Computed values

compound  symmetry  theory  computed energy band gap [eV]
monoclinic Sn$_2$TiS$_4$TeSe  Cm  rVV10  0.00